amorphous InGaZnO4 of low density (5.53 g/cm³), O atom (neighbours In at 2.13 Å (which has 5 O), In at 2.17 Å (3 O), In at 2.24 Å (5 O), In at 2.62 Å (6 O); 2.59 Å from the defect) at an O vacancy holding one H (charge 0; as H on metal; the missing O was bonded to 2 In and 1 Zn; nearest metals Zn at 1.9 Å, In at 2.2 Å, In at 2.2 Å, In at 3.2 Å and Zn at 3.2 Å) by r2SCAN meta-GGA (remark: a learned potential made the glass; it may ionize in a larger cell; this form is never the stable one in HSE06) => l = 0 component of the spin population in the atom's PAW augmentation sphere 0.006 electrons, n<sub>p</sub>↑ − n<sub>p</sub>↓ within the atomic PAW sphere 0.050 electrons
amorphous In-Ga-Zn oxide (In:Ga:Zn = 5:1:3), Zn atom (neighbours O at 1.94, 2.01, 2.03 and 2.14 Å; nearest metal In at 2.71 Å; 2.43 Å from the defect) at an O vacancy holding one H (charge 0; as H on metal; the missing O was bonded to 2 In, 1 Ga and 1 Zn; nearest metals Ga at 2.0 Å, In at 2.1 Å, In at 2.2 Å, Zn at 2.4 Å and In at 3.4 Å) by r2SCAN meta-GGA (remark: a learned potential made the glass; this form is never the stable one in HSE06) => l = 0 component of the spin population in the atom's PAW augmentation sphere 0.012 electrons, n<sub>p</sub>↑ − n<sub>p</sub>↓ within the atomic PAW sphere 0.028 electrons, d-projected spin population within the atomic PAW sphere 0.023 electrons
In-Ga-Zn oxide (amorphous, 1:1:2 metal atomic ratio), In atom (neighbours O at 2.05, 2.15, 2.15, 2.26, 2.31 and 2.36 Å; nearest metal Zn at 3.02 Å; 5.19 Å from the defect) at an O vacancy (charge +1; the missing O was bonded to 1 In and 2 Zn; nearest metals Zn at 1.9 Å, In at 2.0 Å, Zn at 2.4 Å, Zn at 2.8 Å and In at 3.4 Å) by r2SCAN meta-GGA (remark: a learned potential made the glass; this form is never the stable one in HSE06) => l = 0 component of the spin population in the atom's PAW augmentation sphere 0.005 electrons, n<sub>p</sub>↑ − n<sub>p</sub>↓ within the atomic PAW sphere 0.002 electrons, d-projected spin population within the atomic PAW sphere 0.001 electrons
In-Ga-Zn oxide (amorphous, 1:3:2 metal atomic ratio), O atom (neighbours Ga at 1.83 Å (which has 4 O), Zn at 1.98 Å (4 O), Zn at 2.15 Å (4 O); 2.41 Å from the defect) at interstitial H (charge 0; as H on metal; nearest metals Zn at 1.7 Å, Zn at 1.9 Å, Zn at 2.7 Å, In at 2.8 Å and Zn at 2.8 Å) by r2SCAN meta-GGA (remark: a learned potential made the glass; this form is never the stable one in HSE06) => l = 0 component of the spin population in the atom's PAW augmentation sphere 0.005 electrons, n<sub>p</sub>↑ − n<sub>p</sub>↓ within the atomic PAW sphere 0.095 electrons
In-Ga-Zn oxide (amorphous, 2:1:1 metal atomic ratio), In atom (neighbours O at 2.06, 2.08, 2.15 and 2.15 Å; nearest metal Ga at 2.97 Å; 2.15 Å from the defect) at an O vacancy (charge +1; the missing O was bonded to 1 In, 2 Ga and 1 Zn; nearest metals Ga at 1.8 Å, Ga at 1.9 Å, In at 2.2 Å, Zn at 2.2 Å and In at 3.7 Å) by LAK on r²SCAN geometries (remark: a learned potential made the glass; this form is never the stable one in HSE06) => l = 0 component of the spin population in the atom's PAW augmentation sphere 0.022 electrons, n<sub>p</sub>↑ − n<sub>p</sub>↓ within the atomic PAW sphere 0.019 electrons, d-projected spin population within the atomic PAW sphere 0.009 electrons
glassy Ga<sub>2</sub>O<sub>3</sub>, O atom (neighbours Ga at 1.89 Å (which has 4 O), Ga at 1.89 Å (4 O), Ga at 1.90 Å (3 O); 2.52 Å from the defect) at an O vacancy holding one H (charge 0; as H on metal; the missing O was bonded to 3 Ga; nearest metals Ga at 1.7 Å, Ga at 1.9 Å, Ga at 2.5 Å, Ga at 3.3 Å and Ga at 3.3 Å) by LAK on r²SCAN geometries (remark: a learned potential made the glass; this form is never the stable one in HSE06) => l = 0 component of the spin population in the atom's PAW augmentation sphere 0.007 electrons, n<sub>p</sub>↑ − n<sub>p</sub>↓ within the atomic PAW sphere 0.046 electrons
non-crystalline Ga-Zn oxide of metal composition Ga:Zn = 1:2, Zn atom (neighbours O at 1.94, 1.95, 1.96 and 1.97 Å; nearest metal Ga at 2.95 Å; 5.21 Å from the defect) at an O vacancy holding one H (charge 0; as H on metal; the missing O was bonded to 1 Ga and 3 Zn; nearest metals Ga at 2.0 Å, Zn at 2.0 Å, Zn at 2.3 Å, Zn at 2.6 Å and Ga at 3.5 Å) by r2SCAN meta-GGA (remark: a learned potential made the glass; this form is never the stable one in HSE06) => l = 0 component of the spin population in the atom's PAW augmentation sphere 0.005 electrons, n<sub>p</sub>↑ − n<sub>p</sub>↓ within the atomic PAW sphere 0.004 electrons, d-projected spin population within the atomic PAW sphere 0.002 electrons
non-crystalline Ga-Zn oxide of metal composition Ga:Zn = 1:1, O atom (neighbours Ga at 1.90 Å (which has 4 O), Ga at 1.93 Å (4 O), Zn at 1.99 Å (3 O), Zn at 2.20 Å (4 O); 2.45 Å from the defect) at an O vacancy holding two H (charge +1; as two H on metals; the missing O was bonded to 2 Ga and 1 Zn; nearest metals Ga at 2.0 Å, Zn at 2.0 Å, Ga at 2.4 Å, Zn at 3.1 Å and Ga at 3.2 Å) by LAK on r²SCAN geometries (remark: a learned potential made the glass; the structure isn't a minimum in HSE06; this form is never the stable one in HSE06) => l = 0 component of the spin population in the atom's PAW augmentation sphere 0.005 electrons, n<sub>p</sub>↑ − n<sub>p</sub>↓ within the atomic PAW sphere 0.047 electrons
non-crystalline In-Zn oxide of metal composition In:Zn = 2:1, Zn atom (neighbours O at 1.97, 1.98, 1.98 and 2.01 Å; H at 1.72 Å; nearest metal Zn at 2.80 Å; 1.72 Å from the defect) at interstitial H (charge 0; as H on metal; nearest metals Zn at 1.7 Å, In at 2.3 Å, Zn at 2.4 Å, Zn at 2.6 Å and In at 3.2 Å) by HSE06 on r²SCAN geometries (remark: a learned potential made the glass; the structure isn't a minimum in HSE06; this form is never the stable one in HSE06) => l = 0 component of the spin population in the atom's PAW augmentation sphere -0.014 electrons, n<sub>p</sub>↑ − n<sub>p</sub>↓ within the atomic PAW sphere -0.007 electrons, d-projected spin population within the atomic PAW sphere 0.090 electrons
amorphous In-Ga-Zn oxide (In:Ga:Zn = 1:2:1), In atom (neighbours O at 2.16, 2.16, 2.16, 2.18, 2.25 and 2.38 Å; nearest metal Zn at 3.08 Å; 6.13 Å from the defect) at an O vacancy (charge +1; the missing O was bonded to 1 In, 1 Ga and 1 Zn; nearest metals Ga at 1.9 Å, Zn at 2.0 Å, In at 2.6 Å, In at 3.1 Å and Ga at 3.4 Å) by HSE06 on r²SCAN geometries (remark: a learned potential made the glass; this form is never the stable one in HSE06) => l = 0 component of the spin population in the atom's PAW augmentation sphere 0.002 electrons, n<sub>p</sub>↑ − n<sub>p</sub>↓ within the atomic PAW sphere 0.002 electrons, d-projected spin population within the atomic PAW sphere 0.001 electrons
amorphous In-Ga-Zn oxide (In:Ga:Zn = 1:1:4), O atom (neighbours Ga at 1.81 Å (which has 3 O), Zn at 2.02 Å (5 O), In at 2.14 Å (5 O); 2.98 Å from the defect) at an O vacancy (charge +1; the missing O was bonded to 2 Ga and 1 Zn; nearest metals Ga at 1.6 Å, Zn at 1.8 Å, Ga at 2.0 Å, Ga at 3.3 Å and Ga at 3.4 Å) by r2SCAN meta-GGA (remark: a learned potential made the glass; it may ionize in a larger cell; this form is never the stable one in HSE06) => l = 0 component of the spin population in the atom's PAW augmentation sphere 0.004 electrons, n<sub>p</sub>↑ − n<sub>p</sub>↓ within the atomic PAW sphere 0.057 electrons
In-Ga-Zn oxide (amorphous, 5:1:6 metal atomic ratio), H atom (neighbours Zn at 1.75 Å (which has 3 O), Zn at 1.87 Å (4 O), In at 2.24 Å (3 O); nearest O at 2.48 and 2.60 Å) at an O vacancy holding one H (charge 0; as H on metal; the missing O was bonded to 2 In and 2 Zn; nearest metals Zn at 1.9 Å, Zn at 2.1 Å, In at 2.1 Å, In at 2.3 Å and In at 3.7 Å) by r2SCAN meta-GGA (remark: a learned potential made the glass; this form is never the stable one in HSE06) => l = 0 component of the spin population in the atom's PAW augmentation sphere 0.082 electrons
non-crystalline Ga-Zn oxide of metal composition Ga:Zn = 5:1, Ga atom (neighbours O at 1.83, 1.83 and 1.89 Å; nearest metal Ga at 3.03 Å; 1.91 Å from the defect) with the most spin in its sphere at an O vacancy (charge +1; the missing O was bonded to 3 Ga; nearest metals Ga at 1.8 Å, Ga at 1.9 Å, Ga at 2.5 Å, Zn at 3.1 Å and Ga at 3.4 Å) by LAK on r²SCAN geometries (remark: a learned potential made the glass; this form is never the stable one in HSE06) => l = 0 component of the spin population in the atom's PAW augmentation sphere 0.100 electrons, n<sub>p</sub>↑ − n<sub>p</sub>↓ within the atomic PAW sphere 0.099 electrons, d-projected spin population within the atomic PAW sphere 0.006 electrons
non-crystalline Ga-Zn oxide of metal composition Ga:Zn = 1:5, O atom (neighbours Zn at 1.98 Å (which has 4 O), Zn at 1.99 Å (4 O), Zn at 2.13 Å (4 O), Zn at 2.15 Å (4 O); H at 2.27 Å; 2.27 Å from the defect) at interstitial H (charge 0; as H on metal; nearest metals Zn at 1.7 Å, Zn at 1.8 Å, Zn at 2.4 Å, Zn at 2.7 Å and Zn at 3.4 Å) by HSE06 on r²SCAN geometries (remark: a learned potential made the glass; the structure isn't a minimum in HSE06; this form is never the stable one in HSE06) => l = 0 component of the spin population in the atom's PAW augmentation sphere 0.006 electrons, n<sub>p</sub>↑ − n<sub>p</sub>↓ within the atomic PAW sphere 0.119 electrons